{"formula": "monoclinic C8H22I6N2Pb", "sg": "#14", "xc": "r2SCAN+SOC", "spin-orbit-induced spin splitting in the valence band [meV]": 0.00, "VB spin-splitting coefficient α [eV Å]": 0.00, "conduction-band spin splitting [meV]": 0.00, "k-linear conduction-band spin-splitting coefficient [eV Å]": 0.00}
{"formula": "tetragonal YScMg14", "sg": "#123", "xc": "r²SCAN", "energy width ΔE of the hyperbolic window [eV]": 0.00, "average interband contribution to Im(ε) in the 800–2500 nm range": 61}
{"formula": "cubic LuRu", "sg": "#221", "xc": "r²SCAN", "first-neighbor distance r(Lu–Ru) [angstrom]": 2.87}
{"formula": "orthorhombic TlSe3", "sg": "#41", "xc": "HSE", "calculated band gap [eV]": 0.00}
{"formula": "orthorhombic Cs5Au2OI", "sg": "#71", "xc": "r2SCAN+rVV10", "average partial charge on cesium by Bader partitioning [e]": 0.77, "average partial charge on gold by Bader partitioning [e]": -0.80, "average partial charge on oxygen by Bader partitioning [e]": -1.45, "average partial charge on iodine by Bader partitioning [e]": -0.81}
{"formula": "orthorhombic MgSb", "sg": "#61", "xc": "r2SCAN+rVV10", "effective mass of holes in the b direction [m0]": 0.39, "hole effective mass along the c axis [m0]": 0.52, "hole effective mass along a [m0]": 0.55}
{"formula": "C7H7BrO", "sg": "P21", "xc": "r2SCAN+rVV10", "single-crystal elastic constant C44 [GPa]": 8.9, "single-crystal elastic constant C55 [GPa]": 5.9, "single-crystal elastic constant C66 [GPa]": 9.1, "single-crystal elastic constant C15 [GPa]": -0.2, "single-crystal elastic constant C25 [GPa]": 4.6, "single-crystal elastic constant C35 [GPa]": 0.2}
{"formula": "rhombohedral Rb3Tl3MgBr8", "sg": "#166", "xc": "r2SCAN+rVV10", "calculated lowest direct energy gap with spin–orbit effects [eV]": 3.47}
{"formula": "Ni2HTeO6", "sg": "P1", "xc": "r2SCAN+U", "electron effective mass [m0]": 6.70}
{"formula": "monoclinic KLiPbF4", "sg": "#11", "xc": "r²SCAN", "electron effective mass [m0]": 1.10}
{"formula": "hexagonal BaAgSn", "sg": "#194", "xc": "r²SCAN", "principal component of the electric field gradient at the barium site [×10²¹ V/m²]": -4.58, "(Vxx − Vyy)/Vzz at the Ba site": 0.00, "unsigned quadrupole coupling constant (QCC) of Ba [MHz]": 26.1, "highest ν_NQR(Ba) [MHz]": 13.1, "principal component of the electric field gradient at the silver site [×10²¹ V/m²]": 10.7, "(Vxx − Vyy)/Vzz at the Ag site": 0.00}
{"formula": "triclinic C7H9N2O4P", "sg": "#2", "xc": "r2SCAN+SOC", "spin-orbit-induced spin splitting in the valence band [meV]": 0.00, "VB spin-splitting coefficient α [eV Å]": 0.00, "conduction-band spin splitting [meV]": 0.00, "k-linear conduction-band spin-splitting coefficient [eV Å]": 0.00}
{"formula": "Ca3Cd(CO3)4", "sg": "R32", "xc": "r²SCAN", "average partial charge on calcium by Bader partitioning [e]": 1.66, "average partial charge on cadmium by Bader partitioning [e]": 1.44, "average partial charge on carbon by Bader partitioning [e]": 2.37, "average partial charge on oxygen by Bader partitioning [e]": -1.33}
{"formula": "TlPd2S3", "sg": "P-3m1", "xc": "r2SCAN shifted to the HSE06 gap", "calculated energy difference ΔE (absorption onset minus band gap) [eV]": 0.01, "E_onset (direct absorption, α = 10/μm) [eV]": 1.40, "absorption coefficient at 589 nm from direct transitions [per μm]": 41, "maximum theoretical PV efficiency for a 0.5-micrometer-thick absorber (direct absorption only) [%]": 32.4}
{"formula": "tetragonal LaAl4", "sg": "#139", "xc": "r²SCAN", "principal component of the electric field gradient at the lanthanum site [×10²¹ V/m²]": 3.99, "(Vxx − Vyy)/Vzz at the La site": 0.00, "unsigned quadrupole coupling constant (QCC) of La [MHz]": 19.9, "highest ν_NQR(La) [MHz]": 4.26}
{"formula": "cubic Nb4Fe2N", "sg": "#227", "xc": "r²SCAN", "rigidity modulus [GPa]": 110, "elastic modulus (E) [GPa]": 281, "ν": 0.28, "theoretical density [g/cm^3]": 8.28, "bulk modulus of elasticity [GPa]": 211, "universal elastic anisotropy index": 0.01}
{"formula": "tetragonal Mg4Rh3Pd", "sg": "#139", "xc": "r²SCAN", "rhodium 4d density of states at the Fermi energy per eV per rhodium atom": 0.67, "palladium 4d density of states at the Fermi energy per eV per palladium atom": 0.20}
{"formula": "triclinic Ba3Mo2O2(PO4)4", "sg": "#2", "xc": "r2SCAN+U", "⟨V_Bader⟩(Ba) [Å^3]": 24.9, "⟨V_Bader⟩(Mo) [Å^3]": 9.6, "⟨V_Bader⟩(P) [Å^3]": 2.8, "⟨V_Bader⟩(O) [Å^3]": 15.9}
{"formula": "tetragonal Ni12Al4C", "sg": "#123", "xc": "r²SCAN", "volume magnetization μ0M [T]": 0.13, "electron spin polarisation at εF [%]": -25}
{"formula": "triclinic C7H6Cl2N2S", "sg": "#2", "xc": "r2SCAN+SOC", "spin-orbit-induced spin splitting in the valence band [meV]": 0.00, "VB spin-splitting coefficient α [eV Å]": 0.00, "conduction-band spin splitting [meV]": 0.00, "k-linear conduction-band spin-splitting coefficient [eV Å]": 0.00}
{"formula": "tetragonal Sc2CuZn", "sg": "#123", "xc": "r²SCAN", "single-crystal elastic constant C11 [GPa]": 132, "single-crystal elastic constant C12 [GPa]": 69.0, "single-crystal elastic constant C13 [GPa]": 67.4, "single-crystal elastic constant C33 [GPa]": 127, "single-crystal elastic constant C44 [GPa]": 63.8, "single-crystal elastic constant C66 [GPa]": 65.0}
{"formula": "rhombohedral NaTlB2Cl8", "sg": "#148", "xc": "r2SCAN+rVV10", "first-neighbor distance r(B–Cl) [angstrom]": 1.85, "first-neighbor distance r(Na–Cl) [angstrom]": 2.82, "first-neighbor distance r(Tl–Cl) [angstrom]": 3.39}
{"formula": "orthorhombic ZrTi2Au", "sg": "#40", "xc": "r²SCAN", "calculated Eg (with SOC) [eV]": 0.00}
{"formula": "tetragonal CaW2Si2C", "sg": "#123", "xc": "r²SCAN", "density of states at the Fermi level [per eV per atom]": 0.42}